Simulation summary

Within rev-vdW-DF2, AlH(CH3)2 adsorbed on Al-terminated θ-CuAl2(001) precovered with 15.7 Al per nm² (1.46 nm² cell) is found to have a shortest Al-Al bond length at the adsorbate/surface interface of 2.68 Å, a d_min(H–Al), adsorbate H to surface Al of 1.71 Å, a d_Al–C of the adsorbed species of 1.97 Å and a d_Al–H of the adsorbed species of 1.78 Å.